Q: What does rSCAN give for Ir4ZrMg3 (Im-3m, no. 229)?
A: The density of electronic states g(E) within roughly 0.2 eV on either side of the Fermi level is 0.280 states/eV per atom.

Q: What does DFT-PBEsol give for Nb2Ta2CN (P3m1, no. 156)?
A: The density of electronic states g(E) within roughly 0.2 eV on either side of the Fermi level is 0.379 states/eV per atom, the Hill-averaged shear modulus G_H is 126.8 GPa, the aggregate Young's modulus Y (VRH) is 327.3 GPa, the elastic stiffness coefficient c11 is 458.4 GPa, the elastic stiffness coefficient c12 is 152.6 GPa and the elastic stiffness coefficient c13 is 166.8 GPa.

Q: What does DFT-PBEsol give for Sn6SiO8 (F-43m)?
A: The lowest optical phonon frequency at Γ (imaginary shown as negative) is -53.17 cm-1, the average electronic part of the relative permittivity is 5.743, the onset energy of strong light absorption (abs. coeff. 10/μm) is 2.743 eV, the reflectance at 589 nm is 23.36 %, the refractive index at a wavelength of 589 nm is 2.847 and the Im(ñ) at 589 nm is 0.245.

Q: What does DFT-PBEsol give for BiLaO4 (C2/c, no. 15) (remark: doubtful)?
A: The average electronic part of the relative permittivity is 5.794 and the polarization-averaged long-wavelength refractive index is 2.407.

Task: estimate the DFT-r2SCAN result for ZrBi2CaO6 (R-3, no. 148).
Answer: average electron effective mass 0.60 m_e

Task: estimate the LAK result for Ti3N4 (R-3m) (remark: doubtful: it includes the strain energy of another functional's geometry).
Answer: ΔH_f -1.44 eV per atom

Task: estimate the SevenNet-l3i5 (machine-learned potential) result for AgBaSbSe3 (P21/m, no. 11).
Answer: ΔH_f -0.82 eV per atom

Q: What does DFT-PBEsol give for Li2NaRbTe2 (P4mm, no. 99) (remark: doubtful)?
A: The direction-averaged hole mass m_h (harmonic mean) is 0.744 m_e.

In experiments on unstrained GaFe3 (Fm-3m), the ordered moment is 1.5 μB (for Fe, 298 K, site A).
Task: estimate the MS-B86bl result for D019 GaFe3 (P63/mmc, no. 194) ((10-10)-plane biaxial strain: -0.8%).
Answer: density of electronic states g(E) within roughly 0.2 eV on either side of the Fermi level 0.558 states/eV per atom, spin polarisation of the electronic states near the Fermi level -46.49 %, largest on-site spin moment 2.358 Bohr magnetons, strain-induced change in total energy 1.608 meV/atom and average in-plane stress (tensile positive) -2.118 GPa

Task: estimate the SevenNet-l3i5 (machine-learned potential) result for IrCsO2 (R-3m, no. 166).
Answer: Hill-averaged shear modulus G_H 51.21 GPa, aggregate Young's modulus Y (VRH) 134.0 GPa, elastic stiffness coefficient c11 270.8 GPa, elastic stiffness coefficient c12 111.0 GPa, elastic stiffness coefficient c13 53.61 GPa and elastic stiffness coefficient c33 144.4 GPa

Q: What does SevenNet-l3i5 (machine-learned potential) give for YAlSi2 (P-3m1)?
A: The Hill-averaged shear modulus G_H is 19.09 GPa, the aggregate Young's modulus Y (VRH) is 53.09 GPa, the elastic stiffness coefficient c11 is 109.7 GPa, the elastic stiffness coefficient c12 is 81.62 GPa, the elastic stiffness coefficient c13 is 63.73 GPa and the elastic stiffness coefficient c33 is 96.24 GPa.

Task: estimate the DFT-HSE06 result for HgZn2CdSeTe3 (Cm, no. 8) ((001)-plane biaxial strain: +1%).
Answer: computed band gap 1.14 eV

Q: What does DFT-PBEsol give for Zn4BeSe2Te3 (Cm, no. 8) (at 3 GPa)?
A: The lowest optical phonon frequency at Γ (imaginary shown as negative) is 43.28 cm-1, the average electronic part of the relative permittivity is 8.174 and the polarization-averaged long-wavelength refractive index is 2.859.

Q: What does SevenNet-0 (machine-learned potential) give for ZrSc2CaO6 (R-3, no. 148)?
A: The V/N is 14.4 Å^3/atom.

Task: estimate the DFT-r2SCAN result for Ga6InSb7 (I-4m2, no. 119).
Answer: lowest optical phonon frequency at Γ (imaginary shown as negative) 34.18 cm-1, direction-averaged lattice contribution to the thermal conductivity at room temperature 16.77 W/(m K), basal-plane (⊥ c) lattice thermal conductivity at room temperature 19.53 W/(m K) and direction-averaged lattice contribution to the thermal conductivity at room temperature with every element isotopically pure 17.01 W/(m K)

Q: What does DFT-r2SCAN give for PtIrCaO6 (P312, no. 149) (remark: without LO-TO splitting)?
A: The highest-frequency Γ mode without LO–TO splitting is 687 cm-1.

Q: What does DFT-HSE06 give for TaZrScO6 (P42nm, no. 102) ((001)-plane biaxial strain: -2.4%)?
A: The computed E_g^dir is 5.116 eV and the average in-plane stress (tensile positive) is -9.376 GPa.

Q: What does PET-OMAD-S (machine-learned potential) give for Zn3HfIn2 (P4/mmm, no. 123)?
A: The Hill-averaged shear modulus G_H is 11.25 GPa, the aggregate Young's modulus Y (VRH) is 32.12 GPa, the elastic stiffness coefficient c11 is 84.50 GPa, the elastic stiffness coefficient c12 is 81.75 GPa, the elastic stiffness coefficient c13 is 62.48 GPa and the elastic stiffness coefficient c33 is 85.85 GPa.

Q: What does DFT-r2SCAN give for CuTi2B2 (P4/mbm, no. 127)?
A: The computed band gap is 0.00 eV.

Task: estimate the DFT-r2SCAN result for Gd3InO (P-4m2).
Answer: magnetization M 0.00 μB/atom

Q: What does MACE-MPA-0+D3(BJ) (machine-learned potential) give for Bi3SbTe6 (Cm, no. 8)?
A: The ω_max(Γ) of the simulation cell is 167.9 cm-1 and the alloy formation enthalpy from the P-3m1 parent compounds Sb2Te3 and Bi2Te3 is 1.036 meV/atom.

Q: What does PET-MAD-S 1.6 (machine-learned potential) give for sphalerite (zinc sulfide) ((110)-plane biaxial strain: -0.8%)?
A: The strain-induced change in total energy is 1.139 meV/atom and the average in-plane stress (tensile positive) is -1.163 GPa.

Q: What does r2SCAN+D4+SOC give for ordered Ga0.5Al0.5Sb (Pmn21, no. 31)?
A: The average electron effective mass is 0.16 m_e.

Task: estimate the DFT-PBEsol result for SrGeNb2O8 (C2/m, no. 12).
Answer: V/N 15.0 Å^3/atom

Task: estimate the DFT-r2SCAN result for Au2YMg (P4/mmm, no. 123).
Answer: V/N 20.4 Å^3/atom

Q: What does DFT-r2SCAN give for Zn2CaSO6 (R-3, no. 148)?
A: The V/N is 11.1 Å^3/atom.

Q: What does DFT-r2SCAN give for Ru3Cr5 (P4/mmm, no. 123)?
A: The density of electronic states g(E) within roughly 0.2 eV on either side of the Fermi level is 1.254 states/eV per atom.

Task: estimate the HISS result for AlGa4In2P7 (Imm2, no. 44) (uniaxial strain ε = -1% along [100]).
Answer: computed E_g^dir 2.398 eV

Task: estimate the BLYP result for Sr2Ca2SbBiO (I4mm) (+2% uniaxial strain along [001]).
Answer: V/N 30.2 Å^3/atom

Q: What does PET-MAD-S 1.6+D3(BJ) (machine-learned potential) give for RaIn2Br6 (R3)?
A: The V/N is 38.3 Å^3/atom.

Q: What does optB88-vdW give for Mo2SSeTe2 (Pm, no. 6)?
A: The lowest optical phonon frequency at Γ (imaginary shown as negative) is 102.9 cm-1.

Task: estimate the DFT-HSE06 result for InGa2AlAs4 (P-42m).
Answer: computed band gap 1.29 eV